Calculated properties

[DFT-PBEsol] BaMgPt2In in I-4m2, on the lattice of BaMgPt2Al: density of states within about 0.2 eV of the Fermi energy = 0.458 states/eV per atom, unscreened plasma energy averaged over polarisation directions = 4.798 eV, Drude ħω_p (ab-plane component) = 4.889 eV, intraband plasma frequency ωp (E ∥ c) = 4.613 eV, orientation-averaged ρλ product = 14.21 10⁻¹⁶ Ω m², (ρλ)_ab = 13.26 10⁻¹⁶ Ω m²
[WC] phi-In2Ag in I4/mcm: density of states within about 0.2 eV of the Fermi energy = 0.402 states/eV per atom
[TASK] ordered LaSn0.25Ge0.75 in Cm, (010) in-plane biaxial strain of -2%: density of states within about 0.2 eV of the Fermi energy = 0.725 states/eV per atom
[DFT-PBEsol] Pd5AgV2 in I4/mmm (remark: not the ground state): density of states within about 0.2 eV of the Fermi energy = 1.133 states/eV per atom, spin polarization near EF = 93.04 %, VRH shear modulus G = 87.40 GPa, VRH-averaged elastic modulus E = 228.0 GPa, second-order elastic constant C11 = 322.7 GPa, second-order elastic constant C12 = 98.54 GPa
[LAK] W2Ta in Cmcm: density of states within about 0.2 eV of the Fermi energy = 0.437 states/eV per atom
[WC] ZnPdLaGe2 in I-4m2: density of states within about 0.2 eV of the Fermi energy = 0.259 states/eV per atom
[WC] Ga3NiSr in I4mm: density of states within about 0.2 eV of the Fermi energy = 0.505 states/eV per atom
[SCAN] CuRuP in F-43m: density of states within about 0.2 eV of the Fermi energy = 0.459 states/eV per atom, Fermi-surface average of vF = 6.519 10⁵ m/s
[DFT-PBEsol] VTaB4 in P6/mmm: density of states within about 0.2 eV of the Fermi energy = 0.384 states/eV per atom, unscreened plasma energy averaged over polarisation directions = 6.572 eV, Drude ħω_p (ab-plane component) = 6.752 eV, intraband plasma frequency ωp (E ∥ c) = 6.195 eV, orientation-averaged ρλ product = 7.101 10⁻¹⁶ Ω m², (ρλ)_ab = 6.735 10⁻¹⁶ Ω m²
[DFT (r2SCAN)] AlCu2Ca in R-3m: density of states within about 0.2 eV of the Fermi energy = 0.398 states/eV per atom, Fermi-surface average of vF = 7.945 10⁵ m/s, unscreened plasma energy averaged over polarisation directions = 6.510 eV, Drude ħω_p (ab-plane component) = 7.486 eV, intraband plasma frequency ωp (E ∥ c) = 3.880 eV, orientation-averaged ρλ product = 10.78 10⁻¹⁶ Ω m²
[SCAN] HfPt2Ga in P63/mmc, +0.75% biaxial strain in the (11-20) plane: density of states within about 0.2 eV of the Fermi energy = 0.363 states/eV per atom
[SCAN+rVV10] Hf2NiAl in Pmm2: density of states within about 0.2 eV of the Fermi energy = 0.801 states/eV per atom, Fermi-surface average of vF = 2.510 10⁵ m/s
[DFT-PBEsol] LiRuSb2O6 in R3, on the lattice of LiRuBi2O6: density of states within about 0.2 eV of the Fermi energy = 0.407 states/eV per atom
[HISS] ScZrSi2Bi2 in P4mm: density of states within about 0.2 eV of the Fermi energy = 0.363 states/eV per atom, VRH shear modulus G = 67.24 GPa, VRH-averaged elastic modulus E = 160.4 GPa, second-order elastic constant C11 = 172.1 GPa, second-order elastic constant C12 = 49.09 GPa, second-order elastic constant C13 = 49.26 GPa
[DFT (r2SCAN)] In3MgBa2 in Cm, (001) in-plane biaxial strain of +0.75%: density of states within about 0.2 eV of the Fermi energy = 0.488 states/eV per atom, E_strain = 0.845 meV atom⁻¹, half-trace of the in-plane stress tensor (compression negative) = 0.516 GPa
[DFT (r2SCAN)] Rh3Y2Ge in R-3m: density of states within about 0.2 eV of the Fermi energy = 0.518 states/eV per atom, unscreened plasma energy averaged over polarisation directions = 4.346 eV, Drude ħω_p (ab-plane component) = 3.450 eV, intraband plasma frequency ωp (E ∥ c) = 5.732 eV, orientation-averaged ρλ product = 13.61 10⁻¹⁶ Ω m², (ρλ)_ab = 20.17 10⁻¹⁶ Ω m²
[DFT (LDA)] VMoB4 in Immm: density of states within about 0.2 eV of the Fermi energy = 0.466 states/eV per atom
[HSE12] AlPdTi in P63/mmc: density of states within about 0.2 eV of the Fermi energy = 0.423 states/eV per atom
[DFT (LDA)] VMo in Pm-3m: density of states within about 0.2 eV of the Fermi energy = 0.626 states/eV per atom, Fermi-surface average of vF = 7.236 10⁵ m/s, VRH shear modulus G = 81.01 GPa, VRH-averaged elastic modulus E = 219.8 GPa, second-order elastic constant C11 = 432.8 GPa, second-order elastic constant C12 = 166.5 GPa
[DFT (r2SCAN)] Ti2Co in I4/mmm: density of states within about 0.2 eV of the Fermi energy = 0.772 states/eV per atom, Fermi-surface average of vF = 3.359 10⁵ m/s, spin polarization near EF = 2.81 %, highest spin magnetic moment among all atomic sites = 1.258 μ_B
[PBEsol+U] SrYIr4 in F-43m: density of states within about 0.2 eV of the Fermi energy = 0.923 states/eV per atom
[GFN1-xTB (tight binding)] NbTiSSe3 in P3m1 (remark: doubtful: it relaxed to a cell whose proportions differ from the given one's by over 8%): density of states within about 0.2 eV of the Fermi energy = 1.253 states/eV per atom
[HSE12s] GaZnAu2La in I-4m2, cell parameters taken from SrAu2ZnGa: density of states within about 0.2 eV of the Fermi energy = 0.581 states/eV per atom
[DFT (r2SCAN)] Mo2Al2C in P63/mmc: density of states within about 0.2 eV of the Fermi energy = 0.354 states/eV per atom